Computed values

## Rb2PoCl6 [Fm-3m]
r2SCAN+rVV10 results
mean electron effective mass: 0.60 m_e